* ordered PbHf0.5Zr0.5O3 (space group R3m, #160): GGA-PBE formation enthalpy -2.55 eV per atom
* ordered AlSe0.25S0.75 (space group P-3m1, #164), P-3m1 chemical order, 0% hetero-pairs: PET-OMat-S+D3(BJ) (machine-learned potential) formation enthalpy -0.84 eV per atom